amorphous InGaZnO4 of low density (5.24 g/cm³), O atom (bonded to 3 In at 2.09 to 2.14 Å), defect-free, quenched sample 5 by HSE06 on r²SCAN geometries (remark: such values missed their lab check; a learned potential made the glass) -> NQCC C_Q for ¹⁷O 6.63 MHz